First-principles data

crystal  symmetry  case  method  maximum long-time d-shell magnetic moment in the paramagnetic phase [Bohr magnetons]  largest unscreened (instantaneous) d-shell local moment [Bohr magnetons]  quasiparticle mass enhancement 1/Z
Ti4ZrFe5  P4/mmm  at 6 GPa  PBEsol+DMFT  0.183  1.662  1.303
intermetallic Pt5NiPd4  P4/mmm  -  PBEsol+DMFT  0.340  1.074  1.192